Simulation summary

formula & space group & method & remark & formation energy [eV per atom] \\
\hline
FeTeO$_4$ & Cmmm & DFT (LDA) & not the ground state; doubtful: it includes the strain energy of another functional's geometry & -1.31 \\